Calculated properties

Crystal	Case	Functional	Remark	Br-H separation at the saddle point for the dissociating bond [Å]	Magnitude of the imaginary vibrational wavenumber at the saddle point, slab kept rigid [cm-1]	Total net Bader charge of the adsorbed species in the TS geometry [e]	Zero-point energy contribution to the forward activation barrier [eV]
the reaction HBr* → Br* + H* on Si-terminated NbSi2(10-12) precovered with 6.5 Br per nm²	1.53 nm² cell	rev-vdW-DF2	the surface itself rearranges	1.53	400	-0.11	-0.06